We ran rev-vdW-DF2 on AlH3(N(CH3)3) adsorbed on Ru(0001) precovered with 13.8 Al per nm² (1.02 nm² surface supercell) (remark: this method missed its lab check on clean surfaces; an adsorbed state may be short-lived) and found that its ΔE_ads (negative for stable adsorption) is -0.95 eV.
We ran HSE06-D3//r2SCAN+rVV10 on Hf(OtBu)4 adsorbed on amorphous Al2O3 with 7.2 OH per nm² (intact molecule, surface coverage 0.45 nm^-2) (remark: not checked against measurements; partly dissociated, with a bond stretched by over 18%; one small patch, and a learned potential made the glass; the surface is metastable, as it has a lower form; a bond of the surface opens) and found that its binding energy to the surface (negative if bound) is -2.08 eV.
When AlHMe2 adsorbed on Si(100)-(2×1), with one OH and one H on each dimer, and every OH on the same side of the row (intact molecule, surface coverage 0.85 nm^-2) is calculated with ωB97M-V//r2SCAN+rVV10 (remark: not checked against measurements; counts from the monomer, though the vapour can be largely dimers), the binding energy to the surface (negative if bound) is -1.44 eV.
We ran RPBE-D3//r2SCAN+rVV10 on Hf(NEtMe)4 adsorbed on amorphous SiO2 with 2.1 OSiMe3 and 2.1 OH per nm² (intact molecule, surface coverage 0.69 nm^-2) (remark: not checked against measurements; one small patch, and a learned potential made the glass; the surface is metastable, as it has a lower form) and found that its binding energy to the surface (negative if bound) is -0.90 eV.
When acetic acid adsorbed on β-Si3N4(0001) with 6.0 NH2 and 6.0 NH per nm² (intact molecule, surface coverage 0.67 nm^-2) is calculated with HSE06-D3//r2SCAN+rVV10 (remark: not checked against measurements), the binding energy to the surface (negative if bound) is -0.74 eV.
When MoF6 on NH/Mo(110) at a precoverage of 10.7 NH/nm² (1.12 nm² surface supercell) is calculated with r2SCAN+rVV10//rev-vdW-DF2 (remark: the same calculation in rev-vdW-DF2 missed its lab check on clean surfaces), the ΔE_ads (negative for stable adsorption) is -3.19 eV and the weakening of adsorption relative to the clean surface (positive if weaker) is 0.19 eV.
We ran ωB97M-V//r2SCAN+rVV10 on SiCl4 on amorphous HfO2 bearing 6.7 nm⁻² F (intact molecule, surface coverage 0.84 nm^-2) (remark: not checked against measurements; one small patch, and a learned potential made the glass; the surface is metastable, as it has a lower form; at best metastable, as a reacted form is lower in r2SCAN+rVV10) and found that its binding energy to the surface (negative if bound) is -0.83 eV.